Calculated properties

r2SCAN gives the bismuth titanium sulfide BiTiS<sub>2</sub> (space group P2/c) an electrons per atom (filled shells, Bi 6s) of 1.9, a band centre from the Fermi level (filled shells, Bi 6s) of -11.07 eV, an electrons per atom (filled shells, Bi 6p) of 2.8, a band centre from the Fermi level (filled shells, Bi 6p) of -3.24 eV, an electrons per atom (filled shells, Ti 3d) of 2.7 and a band centre from the Fermi level (filled shells, Ti 3d) of -3.23 eV.
r2SCAN gives Li2Sn2S3 (space group C2/m) a r2SCAN gap without the coupling of 0.58 eV.
r2SCAN gives LiKSiP<sub>2</sub> (space group C2/m) an electron density of states mass of 1.0 m_e, an effective density of conduction states at 300 K of 2.6e+19 per cm³, a distance to the next conduction band of 0.51 eV, a hole mass of 0.70 m_e, a hole density of states mass of 1.9 m_e and an effective density of valence states at 300 K of 6.4e+19 per cm³.
r2SCAN predicts that Ti<sub>4</sub>Te<sub>5</sub>S (space group C2/m) has a states at the Fermi level per eV per atom of its element (Ti 3d) of 0.69, a states at the Fermi level per eV per atom of its element (Te 5s) of 0.006, a states at the Fermi level per eV per atom of its element (Te 5p) of 0.19 and a states at the Fermi level per eV per atom of its element (S 3p) of 0.017.
HSE06 predicts that the francium potassium manganese chloride FrKMnCl<sub>4</sub> (space group P2<sub>1</sub>/m) has a calculated band gap of 5.20 eV.
r2SCAN gives Sr<sub>2</sub>LaY intermetallic (space group P4mm) a resistivity times mean free path along worst axis of 215 ×10⁻¹⁶ Ω m² and a spin polarisation of current of -14 %.
HSE06 predicts that the barium americium tungsten oxide Ba<sub>2</sub>AmWO<sub>6</sub> (space group C2/m) has a sizes of the largest moments within atomic spheres (Am) of 5.33 μB and a sizes of the largest moments within atomic spheres (W) of 0.40 μB.
r2SCAN gives Nb<sub>3</sub>VMn<sub>8</sub> intermetallic (space group P1) an elastic constant (C45) of 2.8 GPa, an elastic constant (C46) of -0.9 GPa and an elastic constant (C56) of -2.6 GPa.
r2SCAN gives Ac2AsH3 (space group C2/m) a nearest neighbours (H–H) of 2.29 Å, a nearest neighbours (Ac–H) of 2.40 Å and a nearest neighbours (Ac–As) of 3.20 Å.
r2SCAN predicts that Gd2OsB6 (space group Pbam) has a mean Bader charge (Gd) of 1.60 e, a mean Bader charge (Os) of -0.10 e and a mean Bader charge (B) of -0.52 e.
r2SCAN gives the strontium platinum germanide SrPt<sub>2</sub>Ge (space group Pnma) a plasma frequency of 3.57 eV, a rms Fermi velocity of 5.20 ×10⁵ m/s, a resistivity times mean free path of 21.3 ×10⁻¹⁶ Ω m², a lowest plasma frequency of 2.89 eV, a highest plasma frequency of 4.45 eV and a resistivity times mean free path along best axis of 14.0 ×10⁻¹⁶ Ω m².
r2SCAN predicts that V<sub>6</sub>PdPt intermetallic (space group Pm-3) has an elastic constant (C11) of 387 GPa, an elastic constant (C12) of 101 GPa and an elastic constant (C44) of 80.5 GPa.
r2SCAN predicts that the samarium ruthenium germanide SmRuGe (space group P4/nmm) has a wavelength (dip in reflectance) of 410 nm and a reflectance (dip in reflectance) of 37 %.
r2SCAN gives BaLaF6 (space group P-1) a bulk modulus of 60 GPa.
r2SCAN gives Cs2NaRhH6 (space group P-3m1) an electron density of states mass of 1.9 m_e, an effective density of conduction states at 300 K of 6.7e+19 per cm³, a distance to the next conduction band of 0.80 eV, a hole mass of 30 m_e, a hole density of states mass of 35 m_e and an effective density of valence states at 300 K of 5.1e+21 per cm³.
r2SCAN predicts that the calcium platinum tin antimonide CaPt<sub>2</sub>SnSb (space group P2<sub>1</sub>/m) has a mean Bader basin volume (Ca) of 14.8 Å³, a mean Bader basin volume (Pt) of 26.4 Å³, a mean Bader basin volume (Sn) of 21.4 Å³ and a mean Bader basin volume (Sb) of 22.9 Å³.
r2SCAN gives the barium calcium copper germanide BaCa<sub>2</sub>Cu<sub>2</sub>Ge<sub>2</sub> (space group R-3m) a field gradient Vzz (Ge) of 2.30 ×10²¹ V/m², a field gradient's asymmetry (Ge) of 0.00, a quadrupole coupling size (Ge) of 10.9 MHz and a highest NQR line (Ge) of 1.82 MHz.
r2SCAN+U predicts that SrCoS<sub>2</sub>O<sub>8</sub> (space group R-3) has a gap slope with pressure of -0.2 meV/GPa, a calculated gap slope with log volume of 0.02 eV, a calculated least direct gap slope with log volume of 0.01 eV, a log moment slope with log volume of -0.01 and a hydrostatic bulk modulus of 65.8 GPa.
r2SCAN+rVV10 gives Rb2AgSbS4 (space group P21/c) an electrons per atom (filled shells, Rb 4p) of 6.0, a band centre from the valence band top (filled shells, Rb 4p) of -10.21 eV, an electrons per atom (filled shells, Ag 4d) of 9.8, a band centre from the valence band top (filled shells, Ag 4d) of -2.65 eV, an electrons per atom (filled shells, Sb 5s) of 1.3 and a band centre from the valence band top (filled shells, Sb 5s) of -10.61 eV.
r2SCAN predicts that Li2AsHS4 (space group Pmn21) has a calculated band gap of 2.03 eV.
r2SCAN+U gives the calcium plutonium oxide CaPu<sub>4</sub>O<sub>12</sub> (space group C2/m) a mean Bader charge (Ca) of 1.62 e, a mean Bader charge (Pu) of 2.68 e and a mean Bader charge (O) of -1.03 e.
r2SCAN+rVV10 predicts that Tl3Y3TiS8 (space group R-3m) has an energy above hull of 40 meV/atom, a cohesive energy of 4.96 eV/atom, a density of 5.04 g/cm³ and a formation energy with spin-orbit coupling of -1.621 eV/atom.
r2SCAN predicts that AgGeTeO<sub>6</sub> (space group C2/c) has a field gradient Vzz (Te) of -9.20 ×10²¹ V/m² and a field gradient's asymmetry (Te) of 0.63.
r2SCAN gives Sc<sub>2</sub>Rh<sub>4</sub>ZnIn intermetallic (space group R-3m) a mean Bader basin volume (Sc) of 9.6 Å³, a mean Bader basin volume (Rh) of 19.4 Å³, a mean Bader basin volume (Zn) of 12.4 Å³ and a mean Bader basin volume (In) of 15.6 Å³.